DFT results

| crystal | system | theory | remark | mean length of the bonds involved in the stretch [Å] |
|---|---|---|---|---|
| Q³ α-cristobalite SiO2(101) surface (4.9 SiOH nm⁻²) | band of the O-H stretch of weakly hydrogen-bonded OH bonded to Si (one mode per cell) at the reacting site after the step O-SiMe3* + AlMe2(OiPr) → O-AlMe(OiPr)* + SiMe4 (earlier: SiMe3(NMe2) binds at O-H and loses NMe2 as HNMe2), cell covering 1.6 square nanometres | rev-vdW-DF2 | the product may have lower forms | 0.984 |